Nb4W2RuCu (R-3m), neutral Nb vacancy (next to 3 Cu, 1 Ru and 4 W), 32-atom cell / r²SCAN+SOC / density of states within about 0.4 eV of the Fermi energy: 0.595 states/eV per atom
La<sub>6</sub>AsP<sub>2</sub>Te<sub>3</sub> (P-1), Se substituting for P, 1 out of 8 / PBEsol / density of states within about 0.4 eV of the Fermi energy: 0.431 states/eV per atom
WP<sub>4</sub> (tungsten phosphide) (C2/c), As substituting for P (next to 2 P and 2 W), 1 out of 24 / HSE06 / density of states within about 0.4 eV of the Fermi energy: 0.070 states/eV per atom
intermetallic MgPt<sub>4</sub>Ni<sub>4</sub> (I4/mmm) / PBEsol / density of states within about 0.4 eV of the Fermi energy: 1.378 states/eV per atom / near-E<sub>F</sub> spin polarization: -22.44 % / isotropic shear modulus μ (Hill approximation): 89.50 GPa / Hill Young's modulus E<sub>H</sub>: 234.5 GPa / elastic stiffness coefficient c<sub>11</sub>: 312.0 GPa / elastic stiffness coefficient c<sub>12</sub>: 116.0 GPa